Pr4Mg7Ge6 (space group C2/m) was studied in r2SCAN meta-GGA (remark: metallic, and in good metals electrons carry most of the heat), where its bulk over shear modulus equals 1.37, its longitudinal sound speed equals 5.05 km/s, its transverse sound speed equals 3.07 km/s, its mean sound speed equals 3.39 km/s, its Debye temperature equals 354 K and its minimum lattice thermal conductivity equals 0.77 W/(m K).
Within r2SCAN meta-GGA, Ca₂Sr (space group P4/nmm) is found to have a mean Bader charge (Sr) of 0.47 e and a mean Bader charge (Ca) of -0.23 e.
Within r2SCAN meta-GGA, AgAl₂V (space group P4/mmm) is found to have a reflectance (450 nm) of 48 %, a reflectance (550 nm) of 48 %, a reflectance (633 nm) of 54 % and a reflectance (650 nm) of 54 %.
AuBi₅Ca₆ (space group Cmmm) was studied in r2SCAN+rVV10, where its mean Bader charge (Ca) equals 1.38 e, its mean Bader charge (Au) equals -1.32 e and its mean Bader charge (Bi) equals -1.39 e.